RbPtO6I [P312], (11-20) surface, 5.2 Å film / TM / E_vac − E_VBM: 5.84 eV
trigonal ZrP₂O₆F₂ [P3̄m1], isolated sheet, N = 2 layers / HSEsol / E_vac − E_VBM: 9.26 eV
tetragonal magnesium acetylide (MgC₂) [P4₂/mnm], (1 1 0) facet, film thickness 11.1 Å / HSE06 / E_vac − E_VBM: 7.21 eV
LiDySe2 [R-3m], (11-20) surface, 4.0 Å film / PBEsol+D3(BJ)+U / E_vac − E_VBM: 5.48 eV
tetragonal Al₂PSb [I4̄2d], (1 1 0) facet, film thickness 10.3 Å / BEEF-vdW / E_vac − E_VBM: 5.49 eV
monoclinic GdBiO₄ (gadolinium bismuth oxide) [P2₁/c], (0 0 1) facet, film thickness 11.6 Å / PBEsol / E_vac − E_VBM: 5.86 eV
scheelite-type europium(II) molybdate, (0 0 1) facet, film thickness 11.5 Å / r²SCAN / E_vac − E_VBM: 3.75 eV
Rb₂NiS₂ (rubidium nickel sulfide), (010) surface slab, around 11 Å in thickness, indices relative to the ordered structure's axes, outermost S exchanged for O / PBEsol / E_vac − E_VBM: 2.35 eV
Sr3Al2O6 [I4/mmm], (101) surface, 11.0 Å film / HSE06 / E_vac − E_VBM: 5.35 eV
rhombohedral BiAsSe₃ [R3m], isolated sheet, N = 2 layers / HSE06 / E_vac − E_VBM: 5.88 eV
Cs2KI3, (11-20) film, about 10 Å thick ({110} on the underlying cubic axes), with Na for the outermost Cs / HSE06 / E_vac − E_VBM: 6.09 eV
In2S [P31m], (10-10) surface, 11.4 Å film / HSE06 / E_vac − E_VBM: 4.29 eV
monoclinic BaAuSbSe₃ [P2₁/m], (0 1 0) facet, film thickness 4.1 Å / PBEsol / E_vac − E_VBM: 4.76 eV
NdZnAsO [P4/nmm], (101) surface, 3.6 Å film / HSE06 (remark: doubtful: this k-mesh is coarse for a metal) / E_vac − E_VBM: 4.11 eV
trigonal Rb-Li-Ac-Bi compound RbLi₂AcBi₂ [P3̄m1], (112̄0) facet, film thickness 7.3 Å / PBEsol / E_vac − E_VBM: 3.44 eV
FrLuSe2, (11-20) film, about 8 Å thick (on the ordered crystal's own axes), with Cs for the outermost Fr / PBEsol / E_vac − E_VBM: 4.23 eV
Na₃Ba₃As₂Bi, (101̄0) surface slab, ≈7-Å-thick layer, indices in the ordered crystal's lattice basis / optB88-vdW / E_vac − E_VBM: 2.39 eV
monoclinic Sr₂Ru₃O₈ (strontium ruthenium oxide) [C2/m], (1 1 0) facet, film thickness 16.2 Å / HISS (remark: doubtful: this k-mesh is coarse for a metal) / E_vac − E_VBM: 5.41 eV
monoclinic Ge₂PtSe₂Te₂ [C2/m], isolated sheet, N = 2 layers / r²SCAN+rVV10 / E_vac − E_VBM: 5.47 eV
VPtSe₄ (vanadium platinum selenide), isolated sheet / HSEsol (remark: doubtful) / E_vac − E_VBM: 5.69 eV
monoclinic Bi₃SbS₂Te₄ [Pm], isolated sheet, 1L / r²SCAN+D3(BJ) (remark: doubtful) / E_vac − E_VBM: 5.28 eV
SrAu2SnSe4 [I222], (010) surface, 19.7 Å film / PBEsol / E_vac − E_VBM: 4.96 eV
ferberite (FeWO4) [P2/c], (001) surface, 4.9 Å film / BEEF-vdW / E_vac − E_VBM: 5.47 eV
cadmium bromide (CdBr₂), thallium replacing cadmium in a sheet, on 1 of 12 sublattice sites / LDA / E_vac − E_VBM: 6.26 eV
trigonal Si₃CGe₂ [P3m1], (112̄0) facet, film thickness 3.6 Å / PBEsol / E_vac − E_VBM: 4.94 eV
CsTiO6I [P312], (11-20) surface, 7.8 Å film / r²SCAN / E_vac − E_VBM: 7.73 eV
rhombohedral LaHCl₂ [R3m], isolated sheet, 1L / HSE06+D3 / E_vac − E_VBM: 8.36 eV
orthorhombic PbHg₄Se₅ (lead mercury selenide) [Imm2], (1 0 0) facet, film thickness 4.4 Å / r²SCAN / E_vac − E_VBM: 5.82 eV
tin arsenide (SnAs), isolated sheet / r²SCAN+SOC / E_vac − E_VBM: 5.50 eV
trigonal UBi₂O₆ (uranium bismuth oxide) [P3̄m1], (112̄0) facet, film thickness 7.8 Å / HSE06 / E_vac − E_VBM: 5.95 eV
ilmenite-type zinc metastannate [R3̄], (101̄1) facet, film thickness 17.5 Å / HSE06 / E_vac − E_VBM: 7.89 eV
monoclinic CsI₄ (cesium iodide) [P2₁/c], (0 0 1) facet, film thickness 10.2 Å / HSE06 / E_vac − E_VBM: 6.18 eV